We ran r2SCAN on Mg$_3$Rh$_8$In$_4$Sn$_3$ [P4/mmm] (no spin) and found that its volume is 17.1 Å³/atom.
We ran r2SCAN on KAlMo$_2$O$_8$ (potassium aluminum molybdate) [P$\bar{3}$m1] and found that its net magnetic moment is 0.00 μB/atom.
As measured, MoO2Cl2 (phase not stated) has a formation enthalpy of -173 kcal/mol. When MoO2Cl2 [Fmm2] is calculated with r2SCAN, the formation energy is -1.63 eV/atom.
We ran r²SCAN+rVV10 on LiCe$_2$Os(100) surface [Fm$\bar{3}$m] and found that its surface energy is 0.89 J/m2.
We ran r²SCAN+rVV10 on LiSrBr$_2$Cl [Pnma] and found that its formation energy is -2.31 eV/atom.
We ran r2SCAN on BaNiGe [Pnma] and found that its net magnetic moment is 0.00 μB/atom.
When ZnTe doped to 10^17.25 cm⁻³ with phosphorus, grown at 930 °C in 10^0 bar of hydrogen with the anion chemical potential a fraction 0.75 of the way from the anion-poor to the anion-rich limit, and subsequently annealed at 400 °C is calculated with VASP (PBEsol with hybrid band edges), the log10 of the holes per cm³ is 17.54, the acceptor level is 0.0447 eV, the log10 of the compensating charge per cm³ is 13.73 and the supersaturation is -0.618 eV.
We ran r2SCAN on LiMgIrH$_6$ [F$\bar{4}$3m] and found that its formation energy is -0.48 eV/atom.